Calculated properties

* ordered Sc0.125Al0.875N in #8: HSE06 crystal density 3.31 g/cm3, E_hull (compound itself excluded from the hull) 84 meV/atom
* LiCuBe7 in I41md: r2SCAN crystal density 2.79 g/cm3, E_hull (compound itself excluded from the hull) 30 meV/atom, cohesive energy per atom 3.59 eV atom⁻¹, total density of states (TDOS) at E_F 0.12 per eV per atom
* RbS2Sb in #15: r2SCAN+rVV10 crystal density 3.57 g/cm3, cohesive energy per atom 3.30 eV atom⁻¹
* ordered CdGeAs1.5P0.5 in #5: r2SCAN+rVV10 crystal density 5.37 g/cm3, E_hull (compound itself excluded from the hull) 2 meV/atom, cohesive energy per atom 3.08 eV atom⁻¹
* ordered Mg0.5Cd0.5SnP2 in #82: r2SCAN crystal density 4.09 g/cm3, E_hull (compound itself excluded from the hull) -1 meV/atom, cohesive energy per atom 3.15 eV atom⁻¹
* Au4Al3 in Im-3m: PBEsol crystal density 12.11 g/cm3, E_hull (compound itself excluded from the hull) 57 meV/atom, total density of states (TDOS) at E_F 0.25 per eV per atom
* Al3B4 in #71: r2SCAN crystal density 3.17 g/cm3, E_hull (compound itself excluded from the hull) 106 meV/atom, cohesive energy per atom 5.02 eV atom⁻¹, total density of states (TDOS) at E_F 0.15 per eV per atom
* Y2SnS5 in Imm2: r2SCAN crystal density 3.59 g/cm3, E_hull (compound itself excluded from the hull) 39 meV/atom, cohesive energy per atom 4.93 eV atom⁻¹
* KS2Sb in #15: r2SCAN+rVV10 crystal density 3.52 g/cm3, E_hull (compound itself excluded from the hull) 59 meV/atom, cohesive energy per atom 3.28 eV atom⁻¹; vs measured: KS2Sb (monoclinic, C2/c): density 3.26 g/cm³ (X-ray density)
* Cs2HgSe4Si in #70: r2SCAN crystal density 4.62 g/cm3, E_hull (compound itself excluded from the hull) 36 meV/atom, cohesive energy per atom 3.00 eV atom⁻¹
* Ga2O6Sr3 in #139: r2SCAN crystal density 5.53 g/cm3, E_hull (compound itself excluded from the hull) 16 meV/atom, cohesive energy per atom 5.20 eV atom⁻¹
* As6Be2Sn in #12: r2SCAN crystal density 4.88 g/cm3, E_hull (compound itself excluded from the hull) 49 meV/atom, cohesive energy per atom 3.26 eV atom⁻¹
* SSi2Zn in #160: r2SCAN+rVV10 crystal density 3.22 g/cm3, E_hull (compound itself excluded from the hull) 118 meV/atom, cohesive energy per atom 3.97 eV atom⁻¹
* AgCu2NaO4 in #12: r2SCAN+U crystal density 5.73 g/cm3, E_hull (compound itself excluded from the hull) 43 meV/atom
* Sr6Tl2Ga9Al6Ge31 in R32: r2SCAN crystal density 5.29 g/cm3, E_hull (compound itself excluded from the hull) 55 meV/atom, cohesive energy per atom 3.58 eV atom⁻¹, total density of states (TDOS) at E_F 0.23 per eV per atom
* BaP2O6 in P-31m: r2SCAN crystal density 4.62 g/cm3, cohesive energy per atom 5.35 eV atom⁻¹; vs measured: BaP2O6 (amorphous): density 3.66 g/cm³ (melt-quenched glass)
* As2BaCe in #227: r2SCAN crystal density 5.70 g/cm3, E_hull (compound itself excluded from the hull) 37 meV/atom, cohesive energy per atom 4.43 eV atom⁻¹
* Ni2Ga in Pnma: r2SCAN crystal density 9.11 g/cm3, cohesive energy per atom 4.38 eV atom⁻¹, total density of states (TDOS) at E_F 0.67 per eV per atom
* BBeC2LiMg in #51: r2SCAN crystal density 2.43 g/cm3, E_hull (compound itself excluded from the hull) 213 meV/atom, cohesive energy per atom 4.83 eV atom⁻¹, total density of states (TDOS) at E_F 0.05 per eV per atom
* BaCuScTe3 in #63: r2SCAN crystal density 5.88 g/cm3, E_hull (compound itself excluded from the hull) -23 meV/atom, cohesive energy per atom 4.15 eV atom⁻¹
* C16H20B2N2 in #2: r2SCAN+D4 crystal density 1.23 g/cm3, E_hull (compound itself excluded from the hull) 300 meV/atom
* ordered FeSe1.5S0.5 in #4: r2SCAN+rVV10 crystal density 6.96 g/cm3, E_hull (compound itself excluded from the hull) 44 meV/atom, cohesive energy per atom 3.86 eV atom⁻¹
* La3BiO7 in Cmcm: r2SCAN crystal density 6.96 g/cm3, E_hull (compound itself excluded from the hull) -62 meV/atom, cohesive energy per atom 6.02 eV atom⁻¹
* LaPt4Cu in P-6m2: r2SCAN crystal density 15.02 g/cm3, E_hull (compound itself excluded from the hull) 14 meV/atom, cohesive energy per atom 5.87 eV atom⁻¹, total density of states (TDOS) at E_F 0.83 per eV per atom
* pyrochlore O7Pt2Y2: r2SCAN crystal density 8.55 g/cm3, E_hull (compound itself excluded from the hull) -120 meV/atom, cohesive energy per atom 5.84 eV atom⁻¹
* RhIr2In4Ga in P-4n2: PBEsol crystal density 11.78 g/cm3, E_hull (compound itself excluded from the hull) 83 meV/atom, total density of states (TDOS) at E_F 0.12 per eV per atom
* BiCsO2 in #15: r2SCAN+rVV10 crystal density 6.63 g/cm3, E_hull (compound itself excluded from the hull) -12 meV/atom, cohesive energy per atom 3.76 eV atom⁻¹
* B4Hf3ReTaW in #6: r2SCAN crystal density 14.62 g/cm3, E_hull (compound itself excluded from the hull) 30 meV/atom, cohesive energy per atom 7.48 eV atom⁻¹, total density of states (TDOS) at E_F 0.24 per eV per atom
* C3MoReSc in #186: r2SCAN crystal density 9.49 g/cm3, E_hull (compound itself excluded from the hull) 29 meV/atom, cohesive energy per atom 7.00 eV atom⁻¹, total density of states (TDOS) at E_F 0.23 per eV per atom
* Ir2Ni in #62: r2SCAN crystal density 18.63 g/cm3, E_hull (compound itself excluded from the hull) 71 meV/atom, cohesive energy per atom 6.24 eV atom⁻¹, total density of states (TDOS) at E_F 1.13 per eV per atom
* CuRuSe4 in P21/c: r2SCAN crystal density 7.18 g/cm3, E_hull (compound itself excluded from the hull) 10 meV/atom, cohesive energy per atom 3.71 eV atom⁻¹, total density of states (TDOS) at E_F 0.48 per eV per atom
* NTa2 in #136: r2SCAN crystal density 15.40 g/cm3, E_hull (compound itself excluded from the hull) 157 meV/atom, cohesive energy per atom 7.78 eV atom⁻¹, total density of states (TDOS) at E_F 0.65 per eV per atom; vs measured: NTa2 (P63/mmc): cohesive energy 7.98 eV per atom (atomization enthalpy at 298 K, thermochemical cycle); NTa2 (hexagonal L'3, P63/mmc): density 15.86 g/cm³ (X-ray density)